First-principles data

compound	space group	method	atomic volume [Å^3/atom]
CaMg3Rh4N4 (calcium magnesium rhodium nitride)	I-42m	PET-MAD-S 1.6 (machine-learned potential)	13.8